{"formula": "HfO2", "sg": "Pca21", "case": "Sc on Hf's site next to Si on Hf's site, charge 0, spin 1/2, about C1 symmetry, nucleus: Hf with 7 O at 2.05 to 2.37 Å, 3.57 Å from the atom with the most spin", "xc": "r2SCAN on HSE06 geometries", "remark": "a lower, rearranged state exists; the electron may be partly the host's own; the isotropic part lacks core polarization", "isotropic hyperfine coupling constant of ¹⁷⁷Hf [MHz]": -5.16, "¹⁷⁷Hf anisotropic hyperfine parameter b (A∥ = a + 2b) [MHz]": 0.13}
{"formula": "ordered Hf₀.₅Zr₀.₅O₂", "sg": "Pc, #7", "case": "N–Al complex (N_O–Al_Zr), polar orthorhombic phase, Hf and Zr in alternate (001) planes, charge -1, spin 1/2, on the O site with 1 Hf and 2 Zr at a mean 2.11 Å, about C1 symmetry, nucleus: Hf with 6 O at 2.02 to 2.32 Å and 1 N at 2.22 Å, 2.22 Å from the atom with the most spin", "xc": "PBEsol on HSE06 geometries", "remark": "the isotropic part lacks core polarization", "isotropic hyperfine coupling constant of ¹⁷⁷Hf [MHz]": -16.9, "¹⁷⁷Hf anisotropic hyperfine parameter b (A∥ = a + 2b) [MHz]": 0.62}
{"formula": "aluminum nitride", "case": "vacancy–Hf complex (V_N–Hf_Al), charge -1, spin 1/2, about C1 symmetry, nucleus: Hf with 4 N at 2.09 to 2.93 Å, part of the defect and with the most spin", "xc": "r2SCAN on HSE06 geometries", "remark": "hardly checked against measurements for such a metal; the orbital term is left out, and may be large; the isotropic part lacks core polarization", "isotropic hyperfine coupling constant of ¹⁷⁷Hf [MHz]": 65.7, "¹⁷⁷Hf anisotropic hyperfine parameter b (A∥ = a + 2b) [MHz]": 27.3}
{"formula": "θ-aluminum oxide", "case": "Mg–Hf complex (Mg_Al–Hf_Al), charge -1, spin 1/2, on the Al site with 6 O at a mean 1.93 Å and the Al site with 6 O at a mean 1.93 Å, about C1 symmetry, nucleus: Hf with 6 O at 2.05 to 2.26 Å, part of the defect and with the most spin", "xc": "PBEsol on HSE06 geometries", "remark": "hardly checked against measurements for such a metal; the orbital term is left out, and may be large; the isotropic part lacks core polarization", "isotropic hyperfine coupling constant of ¹⁷⁷Hf [MHz]": 220, "¹⁷⁷Hf anisotropic hyperfine parameter b (A∥ = a + 2b) [MHz]": -10.1}
{"formula": "tetragonal hafnium orthosilicate", "sg": "I4₁/amd, #141", "case": "Sb substitutional on Hf (Sb_Hf), charge -2, spin 1/2, about D2d symmetry, nucleus: Hf with 8 O at 2.03 to 2.39 Å, 3.64 Å from the atom with the most spin, mean of 4 alike", "xc": "PBEsol on HSE06 geometries", "remark": "this charge is never the stable one; the isotropic part lacks core polarization", "isotropic hyperfine coupling constant of ¹⁷⁷Hf [MHz]": -4.72, "¹⁷⁷Hf anisotropic hyperfine parameter b (A∥ = a + 2b) [MHz]": -0.91}
{"formula": "monoclinic zirconium dioxide", "case": "Hf–Al complex (Hf_Zr–Al_Zr), charge 0, spin 1/2, about C1 symmetry, nucleus: Hf with 7 O at 2.04 to 2.27 Å, part of the defect, 5.68 Å from the atom with the most spin", "xc": "PBEsol on HSE06 geometries", "remark": "a lower, rearranged state exists; the isotropic part lacks core polarization", "isotropic hyperfine coupling constant of ¹⁷⁷Hf [MHz]": -0.48, "¹⁷⁷Hf anisotropic hyperfine parameter b (A∥ = a + 2b) [MHz]": 0.00}
{"formula": "β-silicon nitride", "case": "O–Hf complex (O_N–Hf_Si), charge 0, spin 1/2, on the N site with 3 Si at a mean 1.73 Å, about Cs symmetry, nucleus: Hf with 4 N at 1.99 to 2.61 Å and 1 O at 2.08 Å, part of the defect and with the most spin", "xc": "r2SCAN on HSE06 geometries", "remark": "hardly checked against measurements for such a metal; this charge is never the stable one; the orbital term is left out, and may be large; the isotropic part lacks core polarization", "isotropic hyperfine coupling constant of ¹⁷⁷Hf [MHz]": 6.03, "¹⁷⁷Hf anisotropic hyperfine parameter b (A∥ = a + 2b) [MHz]": 10.8}